| compound | space group | functional | volume [Å³ per atom] |
|---|---|---|---|
| Zr2VN3 (zirconium vanadium nitride) | C2/m | DFT (r2SCAN) | 11.3 |
| Ba6Cu2AuBi3 intermetallic | Immm | BEEF-vdW | 37.5 |